Computed values

Within r2SCAN+rVV10, Mo(NMe2)4 adsorbed on bare Ru(0001) (molecular adsorption, coverage 0.99 nm⁻²) is found to have a Bader net charge on the adsorbed molecule or its fragments of -0.12 e and a work function shift upon adsorption of -2.05 eV.
Within r2SCAN+rVV10, adsorption system of ClF3 on hydroxylated Al2O3(0001) (α phase), 15.3 bridging OH nm^-2 (molecular adsorption, coverage 0.73 nm⁻²) is found to have a Bader net charge on the adsorbed molecule or its fragments of -0.27 e and a vacuum-level change caused by the adsorbate of 0.78 eV.
Within rev-vdW-DF2, CCHCHCHCCHCHC(ads) on N-precovered Rh(111) with an N areal density of 4.0 × 10^14 cm⁻² (surface cell area 1.01 nm²) (remark: the layer rearranges into a higher form than its reference, and a lower one may exist) is found to have a net adsorbate charge (Bader partitioning of the electron density) of -0.65 e, an adsorbate-induced work function change of -1.11 eV and a highest harmonic wavenumber of the adsorbate of 3084 cm^-1.
Within rev-vdW-DF2, the cyclo[CH(SiH2)CHCHCHCH] ring on Ni-terminated Ni2Si(100), δ phase, axes ordered b < a < c is found to have a net adsorbate charge (Bader partitioning of the electron density) of -0.16 e, a work function change upon adsorption at one adsorbate per 1.05 nm² of -0.78 eV and a highest harmonic wavenumber of the adsorbate of 3067 cm^-1.
HF bound to hydroxylated monoclinic ZrO2(-111), areal density of bridging OH 4.5/nm² (molecular adsorption, coverage 0.75 nm⁻²) was studied in r2SCAN+rVV10 (remark: at best metastable, as a reacted form is lower in r2SCAN+rVV10), where its Bader net charge on the adsorbed molecule or its fragments equals -0.07 e and its vacuum-level change caused by the adsorbate equals -0.03 eV.
SiMe3(OMe) adsorbed on amorphous SiO2 with 4.1 Si-CH3 per nm² (coverage 0.69 per nm², intact) was studied in r2SCAN+rVV10 (remark: one small patch, and a learned potential made the glass), where its Bader net charge on the adsorbed molecule or its fragments equals 0.02 e and its vacuum-level change caused by the adsorbate equals 0.02 eV.
Within rev-vdW-DF2, CH3CCHC adsorbed on the (010) surface of NiSi with mixed Ni/Si termination (lattice parameters b < a < c) is found to have a net adsorbate charge (Bader partitioning of the electron density) of -2.15 e, a work function change upon adsorption at one adsorbate per 1.16 nm² of -0.47 eV and a highest harmonic wavenumber of the adsorbate of 2996 cm^-1.
Within rev-vdW-DF2, adsorbed Al(CH3CH(CH2)CH3)3I on the Al-terminated (110) surface of γ-TiAl is found to have a net adsorbate charge (Bader partitioning of the electron density) of -0.90 e, a work function change upon adsorption at one adsorbate per 1.83 nm² of 0.31 eV and a highest harmonic wavenumber of the adsorbate of 3006 cm^-1.